First-principles data

Calculations on the (110) surface of ordered Hf0.5Ti1.5Cu [P4mm] (slab thickness = 4.2 Å) with DFT-HSE06 yield a theoretical band-gap energy of 0.00 eV.
Calculations on a (110) thin film of ZnW2Ti3 (slab thickness of about 9 Å) with BEEF-vdW yield a theoretical band-gap energy of 0.00 eV.
With HSEsol, we obtain for the (11-20) surface of InAl3N2P2 [P3m1] (8.8 Å film) a theoretical band-gap energy of 1.12 eV.
With rev-vdW-DF2, we obtain for ordered InSe0.5S0.5 [P1] a theoretical band-gap energy of 0.78 eV.